First-principles data

We ran MACE-MPA-0+D3(BJ) (machine-learned potential) on rhombohedral CdHgSSe (R3m) and found that its bulk modulus B is 50 GPa. When rhombohedral SnGeSSe (R3m) is calculated with DFT-LDA, the bulk modulus B is 52 GPa. Measurements on Sn (Fd-3m) find a bulk modulus of 42.5 GPa (semiconducting form). When α-elemental tin (Fd-3m) is calculated with PBEsol+D3(BJ), the bulk modulus B is 46 GPa. We ran PET-OMat-S (machine-learned potential) on tetragonal FeCo6Pt (P4/mmm) and found that its bulk modulus B is 140 GPa. When orthorhombic Nb3Ta3Al2 (Pmm2) is calculated with PET-MAD-S 1.6 (machine-learned potential), the bulk modulus B is 149 GPa. When Al5PAs4 (I-4) is calculated with MACE-MPA-0 (machine-learned potential), the bulk modulus B is 88 GPa. We ran GGA-PBEsol on β′-ZnAg (Pm-3m) and found that its bulk modulus B is 116 GPa. Experiment gives Ni (fcc, Fm-3m) a bulk modulus of 177 GPa. We ran EAM (force field) on tetragonal Ni (nickel) (I4/mmm) and found that its bulk modulus B is 180 GPa.